r²SCAN run on orthorhombic Sc2ZrFeCu2Al3 [Amm2, no. 38] finished: Cu–Al nearest-neighbor distance = 2.49 Å, Fe–Al nearest-neighbor distance = 2.54 Å, Sc–Fe nearest-neighbor distance = 2.70 Å, Zr–Fe nearest-neighbor distance = 2.71 Å
r²SCAN run on trigonal RbTaTeO6 [P-31c, no. 163] finished: Ta NQCC (absolute value) = 913 MHz, highest nuclear quadrupole resonance frequency of tantalum = 196 MHz, electric field gradient Vzz at Te = -0.079 ×10²¹ V/m², EFG asymmetry parameter η at the Te site = 0.00, electric field gradient Vzz at O = 9.33 ×10²¹ V/m², EFG asymmetry parameter η at the O site = 0.15